- ZnAl2C (space group R-3m): LDA density of electronic states g(E) within roughly 0.2 eV on either side of the Fermi level 0.253 states/eV per atom, mean magnitude of the group velocity on the Fermi surface 5.765 10⁵ m/s
- Ta3TiCr2Pt2 (space group I4mm): r²SCAN density of electronic states g(E) within roughly 0.2 eV on either side of the Fermi level 0.693 states/eV per atom
- IrCr3N (space group Pm-3m, #221): vdW-DF-C09 density of electronic states g(E) within roughly 0.2 eV on either side of the Fermi level 1.312 states/eV per atom, maximum spin magnetic moment on a single atom 0.000 Bohr magnetons
- Ir2BaBAs (space group I4mm, #107), shear strain of +5.4% between the [110] and [001] directions: sX-LDA density of electronic states g(E) within roughly 0.2 eV on either side of the Fermi level 0.252 states/eV per atom
- AuPb (space group P63/mmc), on the lattice of AuSn: HSE06 density of electronic states g(E) within roughly 0.2 eV on either side of the Fermi level 0.290 states/eV per atom, mean magnitude of the group velocity on the Fermi surface 13.49 10⁵ m/s, isotropic shear modulus μ (Hill approximation) 17.40 GPa, Young's modulus (Voigt–Reuss–Hill average) 49.61 GPa, C11 122.2 GPa, C12 113.1 GPa
- Al5TaTi4 (space group P4/mmm, #123), -1.6% biaxial strain parallel to (001): PBEsol density of electronic states g(E) within roughly 0.2 eV on either side of the Fermi level 0.777 states/eV per atom, energy difference ΔE with respect to the unstrained lattice 5.390 meV per atom, average in-plane normal stress (+ tensile, − compressive) -3.499 GPa
- PdTiGe (space group P-62m, #189), +2.4% axial strain along [0001] at fixed cross-section: PBEsol density of electronic states g(E) within roughly 0.2 eV on either side of the Fermi level 0.583 states/eV per atom, energy difference ΔE with respect to the unstrained lattice 5.827 meV per atom, uniaxial stress (tension positive) 4.817 GPa
- AuPd2V (space group R-3m, #166): OFR2 density of electronic states g(E) within roughly 0.2 eV on either side of the Fermi level 0.876 states/eV per atom, mean magnitude of the group velocity on the Fermi surface 4.210 10⁵ m/s
- La3Te2S2 (space group C2/m, #12): MS0 density of electronic states g(E) within roughly 0.2 eV on either side of the Fermi level 0.307 states/eV per atom
- W2CrTaC3 (space group R3m, #160), at the lattice parameters of TaNbW2C3: v2-sregTM density of electronic states g(E) within roughly 0.2 eV on either side of the Fermi level 0.671 states/eV per atom
- InAgSr (space group P-62m, #189): PBEsol density of electronic states g(E) within roughly 0.2 eV on either side of the Fermi level 0.614 states/eV per atom, isotropic shear modulus μ (Hill approximation) 23.11 GPa, Young's modulus (Voigt–Reuss–Hill average) 59.26 GPa, C11 70.43 GPa, C12 28.22 GPa, C13 35.03 GPa
- Fe2Si (diiron silicide) (space group P-3m1, #164), +1.6% axial strain along [0001] at fixed cross-section: PBEsol density of electronic states g(E) within roughly 0.2 eV on either side of the Fermi level 0.611 states/eV per atom, spin polarization near E_F 48.70 %, maximum spin magnetic moment on a single atom 2.541 Bohr magnetons, magnetocrystalline anisotropy K per atom (K > 0 for an easy axis) -0.035 meV per atom, E_MCA/V (easy axis positive) -0.538 MJ/m³, μ_orb of the most magnetic element 0.015 Bohr magnetons
- Au2SrBa3O (space group C2/m, #12): r²SCAN density of electronic states g(E) within roughly 0.2 eV on either side of the Fermi level 0.747 states/eV per atom
- In2CuCo2 (space group I4/mmm, #139), under uniaxial strain of -2.4% in the [100] direction: vdW-DF2 density of electronic states g(E) within roughly 0.2 eV on either side of the Fermi level 0.877 states/eV per atom, spin polarization near E_F -59.29 %, maximum spin magnetic moment on a single atom 1.377 Bohr magnetons
- CrS (space group P63/mmc): PBEsol (remark: not the ground state) density of electronic states g(E) within roughly 0.2 eV on either side of the Fermi level 0.731 states/eV per atom, mean magnitude of the group velocity on the Fermi surface 3.170 10⁵ m/s, spin polarization near E_F -0.66 %, isotropic shear modulus μ (Hill approximation) 75.92 GPa, Young's modulus (Voigt–Reuss–Hill average) 178.7 GPa, C11 153.5 GPa
- W2S3 (space group P2_1/m, #11), +0.5% biaxial strain parallel to (001): GFN1-xTB (tight binding) density of electronic states g(E) within roughly 0.2 eV on either side of the Fermi level 0.260 states/eV per atom, energy difference ΔE with respect to the unstrained lattice 0.398 meV per atom, average in-plane normal stress (+ tensile, − compressive) 0.886 GPa
- CoFe6 (space group R-3m, #166), pressurized to 1.5 GPa: r²SCAN density of electronic states g(E) within roughly 0.2 eV on either side of the Fermi level 0.514 states/eV per atom, spin polarization near E_F -42.27 %, maximum spin magnetic moment on a single atom 2.783 Bohr magnetons
- Ba2WInO6 (space group Fm-3m): SCAN (remark: doubtful: the average over energy may be far from the value at the Fermi level itself, and can even change the other way) density of electronic states g(E) within roughly 0.2 eV on either side of the Fermi level 0.804 states/eV per atom
- NiIn2Co5 (space group R3m, #160), +1% biaxial strain parallel to (10-10): PBEsol density of electronic states g(E) within roughly 0.2 eV on either side of the Fermi level 1.080 states/eV per atom, spin polarization near E_F -64.04 %, maximum spin magnetic moment on a single atom 1.862 Bohr magnetons, energy difference ΔE with respect to the unstrained lattice 1.714 meV per atom, average in-plane normal stress (+ tensile, − compressive) 2.021 GPa
- RhCo3Ag3Au (space group P-4m2): PBEsol density of electronic states g(E) within roughly 0.2 eV on either side of the Fermi level 1.139 states/eV per atom, spin polarization near E_F -69.12 %, maximum spin magnetic moment on a single atom 1.847 Bohr magnetons
- CoTi2 (space group I4/mmm, #139), under uniaxial strain of +2.4% in the [110] direction: LDA density of electronic states g(E) within roughly 0.2 eV on either side of the Fermi level 0.983 states/eV per atom, mean magnitude of the group velocity on the Fermi surface 2.572 10⁵ m/s, maximum spin magnetic moment on a single atom 0.000 Bohr magnetons
- Ta8Sb (space group I4/mmm, #139): HSE06 density of electronic states g(E) within roughly 0.2 eV on either side of the Fermi level 0.714 states/eV per atom
- Ga3Co2Zr3 (space group P-62m, #189), shear strain of +6.75% between the [1-100] and [0001] directions: PBEsol density of electronic states g(E) within roughly 0.2 eV on either side of the Fermi level 0.578 states/eV per atom, energy difference ΔE with respect to the unstrained lattice 20.99 meV per atom, τ_shear 6.011 GPa
- In8Al (space group I4/mmm): LDA (remark: doubtful) density of electronic states g(E) within roughly 0.2 eV on either side of the Fermi level 0.469 states/eV per atom
- In4Cd3 (space group R-3m), at 1.5 GPa: PBEsol density of electronic states g(E) within roughly 0.2 eV on either side of the Fermi level 0.405 states/eV per atom
- Co5Si3 (space group Cmmm, #65): optB88-vdW density of electronic states g(E) within roughly 0.2 eV on either side of the Fermi level 0.575 states/eV per atom, spin polarization near E_F 0.43 %, maximum spin magnetic moment on a single atom 0.393 Bohr magnetons
- Al5AgNi2 (space group P2, #3): r²SCAN density of electronic states g(E) within roughly 0.2 eV on either side of the Fermi level 0.301 states/eV per atom
- Ti6O (space group P-31m, #162), +2% axial strain along [0001] at fixed cross-section: r²SCAN density of electronic states g(E) within roughly 0.2 eV on either side of the Fermi level 0.733 states/eV per atom, energy difference ΔE with respect to the unstrained lattice 5.418 meV per atom, uniaxial stress (tension positive) 5.383 GPa
- PtCo2CuAl4 (space group R-3m), on the lattice of NiCo2CuAl4: BLYP density of electronic states g(E) within roughly 0.2 eV on either side of the Fermi level 0.305 states/eV per atom
- VFe (space group P4/nmm): MS2 (remark: doubtful) density of electronic states g(E) within roughly 0.2 eV on either side of the Fermi level 0.559 states/eV per atom, mean magnitude of the group velocity on the Fermi surface 3.899 10⁵ m/s, spin polarization near E_F -2.29 %, maximum spin magnetic moment on a single atom 2.126 Bohr magnetons [experiment: VFe (CsCl type, ordered, Pm-3m): ordered moment 1.14 μB (for Fe, approximate, derived from sublattice moments of 80% ordered sample)]
- In2AlNAs2 (space group P-3m1): r2SCAN+D3(BJ) density of electronic states g(E) within roughly 0.2 eV on either side of the Fermi level 0.310 states/eV per atom
- Rh6TiHf (space group P4/mmm, #123), +2.4% biaxial strain parallel to (001): LDA density of electronic states g(E) within roughly 0.2 eV on either side of the Fermi level 0.996 states/eV per atom